First-principles data

At the rev-vdW-DF2 level, the reaction Ru(hfac)2(CO)2* → Ru(CF3C(O)CC(CF3)O)(hfac)(CO)2* + H* on Ru(0001) precovered with 3.8 CO per nm² (1.59 nm² cell, hfac: hexafluoroacetylacetonate) (remark: this method missed its lab check on clean surfaces' barriers; the barrier may be too high, as the path starts above the reactants' lowest state; any barrier to entering the layer is left out) shows an Ea,app (from the gas-phase reactant) of -1.85 eV.
According to r2SCAN+rVV10//rev-vdW-DF2, the reaction Rh(acac)(cod)* → Rh(CH3C(O)CHC(CH2)O)(cod)* + H* on Rh(111) precovered with 11.4 Al per nm² (1.57 nm² cell, acac: acetylacetonate, cod: 1,5-cyclooctadiene) (remark: the same calculation in rev-vdW-DF2 missed its lab check on clean surfaces' barriers; the layer has a lower arrangement that the search missed; the surface itself rearranges; the search may have missed a lower arrangement of the layer; the slab's lower magnetic state isn't used) has an Ea,app (from the gas-phase reactant) of -3.21 eV.
According to r2SCAN+rVV10//rev-vdW-DF2, N2H4* → NH2NH* + H* on Ir(111) precovered with 2.9 CH2CHCH2/nm² (supercell area of 1.03 nm²) (remark: the same calculation in rev-vdW-DF2 missed its lab check on clean surfaces' barriers; any barrier to entering the layer is left out) has an Ea,app (from the gas-phase reactant) of -0.71 eV.
According to RPBE//rev-vdW-DF2, the reaction Co(tmeda)Cl2* → Co(tmeda)Cl* + Cl* on Si-terminated CoSi2(111) precovered with 8.1 Cl per nm² (1.49 nm² cell, tmeda: tetramethylethylenediamine) (remark: the barrier may be far too high, as the path may not begin at the reactant's lowest pose; the surface itself rearranges; only an estimate, as no saddle converged) has an Ea,app (from the gas-phase reactant) of 2.29 eV.
At the r2SCAN+rVV10//rev-vdW-DF2 level, the loss of one H atom from adsorbed BH3 to the Mo(321) surface, leaving BH2* and H*, at an iodine precoverage of 6.3 atoms per nm² (supercell area of 1.11 nm²) (remark: the same calculation in rev-vdW-DF2 missed its lab check on clean surfaces' barriers; any barrier to entering the layer is left out) shows an Ea,app (from the gas-phase reactant) of -2.27 eV.
According to RPBE//rev-vdW-DF2, the reaction Mo(PF3)6* → Mo(PF3)5* + PF3* on Si-terminated tetragonal MoSi2(112) precovered with 3.6 CH3 per nm² (supercell area of 1.65 nm²) (remark: the barrier may be too high, as the path starts above the reactants' lowest state; only an estimate, as no saddle converged) has an Ea,app (from the gas-phase reactant) of 2.41 eV and a change in transition-state energy from the clean surface, with both energies relative to the gas of 0.44 eV.
According to optB88-vdW//rev-vdW-DF2, the reaction NiCp2* → Ni(cyclo[CCHCHCHCH])(Cp)* + H* on Ni/Si-terminated NiSi(111) precovered with 2.6 N(CH3)2 per nm² (supercell area of 1.54 nm²) (remark: the same calculation in rev-vdW-DF2 missed its lab check on clean surfaces' barriers; any barrier to entering the layer is left out) has an Ea,app (from the gas-phase reactant) of -0.56 eV.
According to optB88-vdW//rev-vdW-DF2, RhF6* → RhF5* + F* on Si-terminated RhSi(011) (MnP type, b < a < c) with 12.6 H nm⁻² preadsorbed (supercell area of 1.58 nm²) (remark: the same calculation in rev-vdW-DF2 missed its lab check on clean surfaces' barriers; any barrier to entering the layer is left out) has an Ea,app (from the gas-phase reactant) of -5.26 eV.
According to r2SCAN+rVV10//rev-vdW-DF2, the reaction WOF4* → WF4* + O* on Si-terminated tetragonal WSi2(112) precovered with 14.5 Si per nm² (1.24 nm² cell) (remark: the same calculation in rev-vdW-DF2 missed its lab check on clean surfaces' barriers; the search may have missed a lower arrangement of the layer; only an estimate, as no saddle converged) has an Ea,app (from the gas-phase reactant) of -0.49 eV.
At the r2SCAN+rVV10//rev-vdW-DF2 level, the surface reaction SiH2I2* → SiH2I* + I* over Si-terminated Mo3Si(110) with a preadsorbed I density of 5.9 per nm² (supercell area of 1.35 nm²) (remark: the same calculation in rev-vdW-DF2 missed its lab check on clean surfaces' barriers; any barrier to entering the layer is left out; only an estimate, as no saddle converged) shows an Ea,app (from the gas-phase reactant) of 1.50 eV.
According to optB88-vdW//rev-vdW-DF2, the reaction SiH3N(CH3)2* → N(CH3)2* + SiH3* on Si-terminated C54-TiSi2(111) precovered with 4.4 CH3CH(CH3)O per nm² (1.36 nm² cell) (remark: the same calculation in rev-vdW-DF2 missed its lab check on clean surfaces' barriers; the layer has a lower arrangement that the search missed; the surface itself rearranges; counts from the reactant's rearranged layer; the top may be too high, as its layer is in a higher form than the reactant's; the search may have missed a lower arrangement of the layer) has an Ea,app (from the gas-phase reactant) of 2.60 eV.
According to rev-vdW-DF2, the surface reaction Ni(CH2CHCH2)2* → Ni(CH2CHCH2)(CH2CHCH)* + H* over Si-terminated NiSi2(111) with a preadsorbed H density of 7.8 per nm² (supercell area of 1.15 nm²) (remark: this method missed its lab check on clean surfaces' barriers; the barrier may be too high, as the path starts above the reactants' lowest state; the layer rearranges into a higher form than its reference, and a lower one may exist) has an Ea,app (from the gas-phase reactant) of 0.15 eV and a change in transition-state energy from the clean surface, with both energies relative to the gas of 1.70 eV.
According to optB88-vdW//rev-vdW-DF2, AlH(CH3)2* dissociation to Al(CH3)2* + H* on the (100) face of Al-terminated RuAl carrying 11.2 CO per nm² (supercell area of 1.07 nm²) (remark: the same calculation in rev-vdW-DF2 missed its lab check on clean surfaces' barriers; the surface itself rearranges; the layer rearranges into a higher form than its reference, and a lower one may exist) has an Ea,app (from the gas-phase reactant) of 1.49 eV.
According to RPBE//rev-vdW-DF2, the reaction Rh(CH2CHCH2)(CO)2* → Rh(CO)2* + CH2CHCH2* on Al/Rh-terminated RhAl(110) precovered with 15.8 Rh per nm² (1.01 nm² cell) (remark: the saddle is mainly another motion than the bond's breaking) has an Ea,app (from the gas-phase reactant) of -0.34 eV.
At the RPBE//rev-vdW-DF2 level, the reaction Cu(P(CH3)3)(Cp)* → Cu(Cp)* + P(CH3)3* on Al-terminated θ-CuAl2(001) precovered with 2.7 CH3CH(CH2)CH3 per nm² (1.83 nm² cell) (remark: the surface itself rearranges; the layer rearranges into a higher form than its reference, and a lower one may exist; the search may have missed a lower arrangement of the layer) shows an Ea,app (from the gas-phase reactant) of 1.45 eV and a change in transition-state energy from the clean surface, with both energies relative to the gas of 1.51 eV.
At the rev-vdW-DF2 level, AlH(CH3)2* → Al(CH3)2* + H* on Al/Ni-terminated NiAl(110) with 2.4 Cp/nm² preadsorbed (supercell area of 1.64 nm²) (remark: this method missed its lab check on clean surfaces' barriers; the layer rearranges into a higher form than its reference, and a lower one may exist; the search may have missed a lower arrangement of the layer; any barrier to entering the layer is left out) shows an Ea,app (from the gas-phase reactant) of -1.60 eV.
At the r2SCAN+rVV10//rev-vdW-DF2 level, Co(CO)3(NO)* → Co(CO)2(NO)* + CO* on the (110) face of CoAl, Al/Co-terminated, with 4.4 CH3 nm⁻² preadsorbed (supercell area of 0.91 nm²) (remark: the same calculation in rev-vdW-DF2 missed its lab check on clean surfaces' barriers; the saddle has no imaginary mode on a rigid slab; the layer rearranges into a higher form than its reference, and a lower one may exist; the slab's lower magnetic state isn't used; further bonds break past the saddle) shows an Ea,app (from the gas-phase reactant) of -2.79 eV and a change in transition-state energy from the clean surface, with both energies relative to the gas of 0.33 eV.